a free-standing (101) film of 8 cation layers cut from polar orthorhombic (Pca21) ZrO2, polar axis c, with 3 × (O replaced by 2 F) on each face per 37 Å² cell | r2SCAN+rVV10 (remark: the same calculation in HSE06 missed its lab check; it may have no barrier to the lower form; only metastable; the k-mesh can miss a band edge) | ionisation energy (from the bulk band edge, polarization's positive face): 8.85 eV | ionisation energy (from the bulk band edge, polarization's negative face): 9.89 eV
polar o-phase (Pca21) Hf0.5Zr0.5O2 (111) film with 5 layers of metal ions and vacuum on both sides, polar c axis, alternating Hf/Zr planes, 2 × (F⁻ added to the positive face, O → F on the negative face) per 45 Å² surface cell | r2SCAN+rVV10 (remark: not checked against measurements; it may have no barrier to the lower form; only metastable; the k-mesh can miss a band edge) | ionisation energy (polarization's positive face): 6.66 eV | ionisation energy (polarization's negative face): 6.53 eV | electron affinity (polarization's positive face): 2.52 eV | electron affinity (polarization's negative face): 2.40 eV | calculated band gap (counting any surface states): 4.13 eV
polar o-phase (Pca21) HfO2 (110) film with 8 layers of metal ions and vacuum on both sides, polar axis along c, 3 NH3 adsorbed on each surface per 36 Å² cell | r2SCAN+rVV10 (remark: not checked against measurements; some molecules are loosely bound and turn easily; sensitive to the arrangement of H; the k-mesh can miss a band edge) | ionisation energy (mean of both faces): 5.23 eV | electron affinity (mean of both faces): 0.82 eV | calculated band gap (counting any surface states): 4.41 eV